Simulation summary

- In3MgBa, film with its surfaces parallel to the (100) planes, approximately 7 Å thick, with Al on the outermost In sites: r²SCAN near-Fermi-level density of states (DOS, window half-width ≈ 0.2 eV) 0.647 states/eV per atom
- AlIn5As4P2 (space group P1): PET-OMAD-S (machine-learned potential) formation energy from the elements -0.24 eV/atom
- Si2CGe (space group Fmm2), (100)-oriented surface, 12.2-Å-thick slab: r²SCAN average nearest-neighbor distance ⟨dNN⟩ 1.909 Å, film thickness measured between the outermost atomic centers 10.88 Å, shortest interatomic distance 1.787 Å
- Fe4Mn8Y (space group Immm), Cr_Mn defect (14-fold site), substituted fraction x = 1/16: PBEsol+DMFT long-time d-shell moment in the paramagnet (maximum over sites) 1.051 Bohr magnetons, largest instantaneous d-shell moment m_inst 2.302 Bohr magnetons
- Zn4Mg5 (space group I4/mmm), Cd_Zn defect, substituted fraction x = 1/12: DFT-LDA near-Fermi-level density of states (DOS, window half-width ≈ 0.4 eV) 0.356 states/eV per atom
- Rh3Ir7 (space group P-1), Pt_Rh defect (next to 12 Ir), substituted fraction x = 1/9: r²SCAN cell length a 3.835 Å, unit-cell edge length b 5.423 Å, c 7.175 Å, mean distance between the dopant and its 12 nearest neighbours 2.730 Å, per-atom volume change ΔV/V0 0.381 %
- HfBaSe3 (space group P-1): PET-OMat-S (machine-learned potential) formation energy from the elements -1.61 eV/atom
- Mo3NbS2Se6 (space group P-6m2), Te_Se defect (site 3 of 3), substituted fraction x = 1/18: r2SCAN+D3(BJ) substitution energy E_sub 0.77 eV
- Nb4NiInC2 (space group P-6m2), neutral O interstitial, 32-atom cell: PBEsol+DMFT long-time d-shell moment in the paramagnet (maximum over sites) 0.099 Bohr magnetons, largest instantaneous d-shell moment m_inst 1.705 Bohr magnetons
- SnCu2Tl2Se4 (space group Fmm2): SevenNet-0 (machine-learned potential) average volume per atom 25.7 Å³ per atom
- In2Zr (space group I41/amd), (001)-oriented surface, 6.8-Å-thick slab: MVS E_vac − EF 4.01 eV
- IrGe2 (space group C2/m), neutral Ge vacancy (4-fold site), 36-atom cell: HSE near-Fermi-level density of states (DOS, window half-width ≈ 0.4 eV) 0.315 states/eV per atom
- TiSn2Se6 (space group C2/m): r2SCAN+D3(BJ) avg. interlayer spacing 6.155 Å
- SrZn3 (space group C2/m), (100) surface, 10.6 Å film: r2SCAN+rVV10 near-Fermi-level density of states (DOS, window half-width ≈ 0.4 eV) 0.475 states/eV per atom
- BiScO4 (space group Cmmm), Cd_Sc defect, substituted fraction x = 1/4: r²SCAN substitution energy E_sub 8.63 eV
- VTa4Ge3 (space group I4/mcm), (100)-oriented surface, 10.0-Å-thick slab: r2SCAN+SOC E_vac − EF 4.46 eV
- Al2AuTi3 (space group Cmmm), (010)-oriented surface, 11.7-Å-thick slab: r2SCAN+SOC E_vac − EF 4.14 eV
- NiCo3Fe3 (space group I4mm), (110)-oriented surface, 8.7-Å-thick slab: GGA-PBEsol E_vac − EF 4.67 eV
- Ni4Nb2TaHfSi8 (space group I4mm): HSE magnetization M 0.18 μB/atom
- NbCs2Br2I4 (space group C2/m), (110)-oriented surface, 6.8-Å-thick slab: GGA-PBEsol E_vac − EF 3.73 eV
- NbBi2NaO6 (space group P21/c): GAM (remark: doubtful: it includes the strain energy of another functional's geometry) formation energy from the elements -1.60 eV/atom
- Ni2PtCo3 (space group P3m1): GGA-PBEsol formation energy from the elements 0.06 eV/atom
- Sc4B7C (space group Cmmm), pair in the close arrangement: HISS (remark: doubtful: it includes the strain energy of another functional's geometry) defect–defect interaction energy (negative if attractive) 0.785 eV
- antiperovskite InLa3O, V_O^{0} defect, 40-atom supercell: v2-sregTM near-Fermi-level density of states (DOS, window half-width ≈ 0.4 eV) 0.777 states/eV per atom